We ran RPBE//rev-vdW-DF2 on SiH4(ads) → SiH3(ads) + H(ads) on Rh(111) at a Si precoverage of 9.9 nm⁻² (A = 1.01 nm²) and found that its Ea of the reverse step, with the products adsorbed apart as the reference is 1.30 eV and its transition-state energy referenced to the vapour-phase reactant is 0.49 eV.
We ran RPBE//rev-vdW-DF2 on N2* → 2 N* on O-precovered Mo(110) (10.7 O/nm²) (A = 1.12 nm²) (remark: the layer rearranges into a higher form than its reference, and a lower one may exist; the layer has a lower arrangement that the search missed; the barrier may be far too high, as the path may not begin at the reactant's lowest pose) and found that its Ea of the reverse step, with the products adsorbed apart as the reference is 3.51 eV.